Substitutional palladium on the copper site ($\mathrm{Pd_{Cu}}$) in Pt$_7$Cu (Fm$\bar{3}$m) (on 1 of 4 sublattice sites) was studied in MACE-MPA-0 (machine-learned potential), where its ΔE$_{sub}$ equals 0.50 eV.
CaMgB$_8$ (Pmn2$_1$) was studied in SCAN (remark: doubtful: it includes the strain energy of another functional's geometry), where its heat of formation equals -0.24 eV per atom.
The (010) facet of MgCd$_2$Se$_3$ (Imm2) (6.4 Å slab) was studied in DFT-r2SCAN, where its conduction band minimum below the vacuum level equals 3.84 eV.
Within rev-vdW-DF2, the (001) facet of TaNbGe (Pnma) (8.4 Å slab) is found to have a calculated band-gap energy of 0.00 eV.
Substitutional nitrogen on the oxygen site ($\mathrm{N_{O}}$) (next to 1 Ga and 1 Si) in Ca$_3$Ga$_3$Si$_2$TaO$_{14}$ (P321) (on 1 of 28 sublattice sites) was studied in DFT-r2SCAN, where its ΔE$_{sub}$ equals 5.18 eV.
Substitutional scandium on the titanium site ($\mathrm{Sc_{Ti}}$) in TiIr$_2$Ga (P4/mmm) (on 1 of 8 sublattice sites) was studied in DFT-r2SCAN, where its electronic density of states near the Fermi level (within about 0.4 eV) equals 0.372 states/eV per atom.
Y$_5$PtAu$_4$ (P4/mmm) was studied in DFT-HSE06, where its electronic density of states near the Fermi level (within about 0.2 eV) equals 0.477 states/eV per atom.
A neutral nitrogen vacancy defect ($\mathrm{Vac_{N}}$) in Zr$_3$TaC$_2$N$_2$ (R$\bar{3}$m) (32-atom simulation cell) was studied in MGGAC, where its electronic density of states near the Fermi level (within about 0.4 eV) equals 0.282 states/eV per atom.
Within PBEsol+U, FePd$_2$Cu (P4/mmm) is found to have an electronic density of states near the Fermi level (within about 0.4 eV) of 0.501 states/eV per atom, a spin polarization near E$_F$ of -50.26 % and a maximum spin magnetic moment on a single atom of 3.666 μB.
Within DFT-r2SCAN, the (101) facet of CaTaGe (P4/nmm) (14.3 Å slab) is found to have an electronic density of states near the Fermi level (within about 0.2 eV) of 0.504 states/eV per atom.
Substitutional boron on the carbon site ($\mathrm{B_{C}}$) (site 2 of 2) in Hf$_8$C$_3$N$_2$ (C2/m) (on 1 of 6 sublattice sites) was studied in r2SCAN+D3(BJ)+SOC, where its electronic density of states near the Fermi level (within about 0.4 eV) equals 0.376 states/eV per atom.
Within DFT-r2SCAN, the (11-20) surface of Pt3Ag (R-3m) (8.3 Å film) is found to have a surface energy of 1.94 J/m².
A (010) film of Sc$_2$Ni$_2$Zn (with a thickness of about 8 Å, orientation given in the ordered crystal's own axes) was studied in DFT-PBEsol, where its electronic density of states near the Fermi level (within about 0.2 eV) equals 0.957 states/eV per atom.
A neutral copper vacancy defect ($\mathrm{Vac_{Cu}}$) in CaCu$_2$Ga$_3$ (P6/mmm) (36-atom simulation cell) was studied in HISS, where its electronic density of states near the Fermi level (within about 0.4 eV) equals 0.220 states/eV per atom.
Substitutional arsenic on the phosphorus site ($\mathrm{As_{P}}$) (site 1 of 3) in Y$_2$Co$_{12}$P$_7$ (P$\bar{6}$) (on 1 of 14 sublattice sites) was studied in DFT-PBEsol, where its electronic density of states near the Fermi level (within about 0.4 eV) equals 0.689 states/eV per atom, its spin polarization near E$_F$ equals -3.64 %, its cell spin magnetic moment equals 8.572 μB and its maximum spin magnetic moment on a single atom equals 0.638 μB.
A (001) film of SrCo$_4$Ge$_6$ (film thickness ~8 Å, plane indexed on the ordered lattice, Si replacing the outermost Ge atoms) was studied in DFT-HSE06, where its conduction band minimum below the vacuum level equals 4.27 eV.
Within DFT-r2SCAN, Na$_4$BrI$_3$ (Pm$\bar{3}$m) is found to have a unit-cell edge length a of 6.346 Å.
Within r2SCAN+SOC, the (110) surface of LaZnAl (C2/m) (11.8 Å film) is found to have a workfunction of 3.11 eV.
Within r2SCAN+SOC, Ti2PtGe2 (P4/mbm) is found to have an electronic density of states near the Fermi level (within about 0.4 eV) of 0.651 states/eV per atom.
Within optPBE-vdW, the (100) facet of YNi$_4$Sb$_2$ (P4$_2$/mnm) (3.7 Å slab) is found to have a workfunction of 4.52 eV.
Within HISS, Ca$_2$FeIrO$_6$ (C2/m) (remark: not the ground state) is found to have a maximum spin magnetic moment on a single atom of 4.200 μB.
Within DFT-r2SCAN, a neutral P vacancy (next to 6 Hf and 3 Rh) in HfRhP (P31m) (27-atom cell) is found to have an electronic density of states near the Fermi level (within about 0.4 eV) of 0.515 states/eV per atom.
Within DFT-r2SCAN, a neutral rhodium vacancy defect ($\mathrm{Vac_{Rh}}$) (site 1 of 2) in Rh$_3$Ni (I4/mmm) (32-atom simulation cell) (remark: doubtful) is found to have a cell spin magnetic moment of 15.72 μB.
Within WC, the (110) surface of ZrTiNbN3 (I4mm) (6.6 Å film) is found to have an electronic density of states near the Fermi level (within about 0.2 eV) of 0.424 states/eV per atom.